| crystal | system | functional | remark | result |
|---|---|---|---|---|
| β-Si₃N₄(0001) with 6.0 OH/nm² and 6.0 NH/nm² | reaction O-H* + Hf(OiPr)4 → O-Hf(OiPr)3* + iPrOH (Hf(OiPr)4 = tetraisopropoxohafnium), 1.50 nm² cell | r²SCAN+rVV10 | the slab has a lower form | newly formed Hf-O bond length in the product 1.96 Å |
| hydroxylated (0001) surface of α-Al₂O₃ at a bridging OH coverage of 15.3 nm⁻² | band of the bend of OH bonded to two Al (the 3rd highest in wavenumber of 3 such; one mode per cell) at the reacting site before the step O-H* + HfI4 → O-HfI3* + HI, 1.4 nm² cell | GGA-PBEsol | not checked against measurements; less sure, as it couples to atoms that were held; rough, from few k-points | per-cell infrared absorption intensity summed over x and y in the surface plane 670 km/mol |